| crystal | space group | system | method | total energy per atom referenced to zero strain [meV atom⁻¹] | mean in-plane normal stress in the tension-positive convention [GPa] |
|---|---|---|---|---|---|
| hcp elemental ruthenium | P63/mmc, no. 194 | (10-10) plane strained biaxially by +3% | EAM (force field) | 28.18 | 14.19 |
| wurtzite lithium iodide | - | (0001) plane strained biaxially by +1.2% | DFT (PBE) | 0.657 | 0.292 |